DFT results

optB88-vdW predicts that Ta substituting for Mo (next to 6 S) in MoSSe in P-6m2 (1 in 8) (remark: doubtful: it includes the strain energy of another functional's geometry) has a substitution energy of -0.9 eV.
PET-OMat-S+D3(BJ) (machine-learned potential) gives Hf replacing Zr in ZrTiS3Se in P3m1 (site fraction 1/4) a substitution energy of -0.1 eV.
DFT-PBEsol predicts that Hg replacing In in Sc3InN4 in I4/mmm (site fraction 1/4) has a substitution energy of 2.8 eV.
PET-MAD-S 1.6 (machine-learned potential) gives Ti replacing Zr (site 2 of 3) in HfZr5N6 in P-1 (site fraction 1/10) a substitution energy of 0.3 eV.
PET-OMAD-S (machine-learned potential) gives W replacing Hf in HfTa2NbN4 in P-6m2 (site fraction 1/4) a substitution energy of 3.2 eV.
DFT (LDA) gives Cd substituting for Sb (site 5 of 5) in BiSb5Se3Te6 in P1 (1 in 10) a substitution energy of 0.0 eV.
optB88-vdW gives O replacing N (next to 4 Ga) in Ga2AlN3 in P3m1 (+4.5% biaxial strain in the (0001) plane (cubic {111}), 1 in 12 substituted) (remark: doubtful: it includes the strain energy of another functional's geometry) a substitution energy of -0.8 eV.
SevenNet-0 (machine-learned potential) predicts that Hg replacing In (site 2 of 2) in Sc2In2AlGaN6 in Pmm2 (site fraction 1/4) has a substitution energy of 2.1 eV.
rev-vdW-DF2 gives As replacing Se (next to 3 W) in WMo3Se2Te6 in P3m1 (site fraction 1/6) a substitution energy of 1.2 eV.
revPBE+D3(BJ) predicts that Ga replacing Sn in SnSi3C4 in P-43m (site fraction 1/8) (remark: doubtful: it includes the strain energy of another functional's geometry) has a substitution energy of 0.0 eV.
DFT (LDA) predicts that Bi replacing Te (site 2 of 2) in SnSTe in P3m1 (site fraction 1/8) has a substitution energy of 0.1 eV.
MACE-MPA-0 (machine-learned potential) gives Ba replacing Na in B1 sodium fluoride (site fraction 1/16) a substitution energy of -1.1 eV.
MACE-MPA-0 (machine-learned potential) gives Sb replacing Mg in perovskite potassium magnesium fluoride in Pm-3m (site fraction 1/7) a substitution energy of 6.3 eV.
SCAN gives Ga replacing Li in LiSb in P4/mmm (site fraction 1/16) a substitution energy of 1.6 eV.
TPSS gives Cl replacing S in Cd2SSe in P3m1 (site fraction 1/9) (remark: doubtful: it includes the strain energy of another functional's geometry) a substitution energy of 0.5 eV.
PET-MAD-S 1.6 (machine-learned potential) predicts that In substituting for C in Ge5C in I-4m2 (1 in 5) has a substitution energy of -2.6 eV.